Calculated properties

With r²SCAN, we obtain for CdAsP (space group No. 5) a volume of 23.9 Å³/atom. Calculations on HgCd4S3Se2 (space group No. 44) (cell parameters taken from HgZn4S3Se2) with GGA-PBEsol yield a harmonic mean of the directional hole effective masses of 0.192 m₀.